DFT (r2SCAN) predicts that CaCdNi5Zn5 (P3m1, #156) (remark: doubtful: the cell and its end members may not have kept one structure) has a formation energy referenced to the P-3m1 phases of Ca2Ni5Zn5 and Cd2Ni5Zn5 of 2.854 meV/atom.